compound & theory & remark & result \\
\hline
gallium nitride covered by a-Ba₀.₅Zn₀.₅O₀.₇₃N₀.₁₈ & dielectric-dependent PBE0 & a learned potential made the glass & computed insulator gap 3.151 eV \\
crystalline hafnium nitride on a-Al₂O₃, with 2 O/nm² at the interface & r²SCAN & a learned potential made the glass; this method failed its lab check & effective work function 3.467 eV \\
tetragonal zinc germanium arsenide (100)/cubic zinc selenide (100) interface, coincidence cell 2 & HSE06 & not checked against measurements & valence offset (film less substrate) 1.36 eV; conduction offset (film less substrate) 0.06 eV \\
Ni on amorphous Al2O3 & r²SCAN & a learned potential made the glass & work function of the parted electrode 4.392 eV; unrelaxed work of separation 1.655 J/m² \\
cobalt aluminide (110)/zinc blende-structured boron phosphide (110) interface & r2SCAN+rVV10 & this method failed its lab check & work of separation 2.75 J/m²; work of adhesion (at most twice the metal's surface energy) 2.75 J/m²; contact angle 88 degrees \\
cubic magnesium selenide (100) with a thortveitite-type lutetium pyrosilicate (110) overlayer & r2SCAN+rVV10 & - & work of separation 0.95 J/m²; shortest distance across 2.00 Å; interface dipole -0.27 eV \\
P63/mmc K3Bi(0001) on R-3 La4Ti3O12(01-12) & r2SCAN+rVV10 with HSE06 band edges & - & valence offset (film less substrate) 3.11 eV; conduction offset (film less substrate) -1.22 eV \\
In2Se3-oct/tellurium dioxide van der Waals heterostructure & HSE06 with r2SCAN's spin-orbit shift & - & computed lower sheet's gap 3.665 eV; computed upper sheet's gap 1.504 eV \\
strontium stannate/lead titanate, (001) orientation, at the in-plane lattice constant of PbTiO₃ & a dielectric-dependent hybrid + spin-orbit coupling & - & hole barrier from the first layer into the second -1.858 eV; computed first layer's gap 4.632 eV; computed second layer's gap 2.467 eV \\
yttrium diboride/aluminum nitride (0001̄) Schottky contact & r²SCAN & - & interface energy 1.66 J/m² \\
spinel zinc rhodium oxide (111) with a wurtzite-stannite Cu₂HgSiS₄(110) overlayer & r2SCAN+rVV10 & - & work of separation 1.26 J/m²; shortest distance across 2.00 Å; interface dipole 0.77 eV \\
Fm-3m Li2Te(110) on F-43m CdTe(110) & r2SCAN+rVV10 with HSE06 band edges & - & valence offset (film less substrate) -0.41 eV; conduction offset (film less substrate) 1.22 eV \\